r2SCAN+rVV10 run on Ge5Te4S (space group Imm2), (100) surface, ending in Ge5Te4S over Ge5Te4S finished: work function = 4.63 eV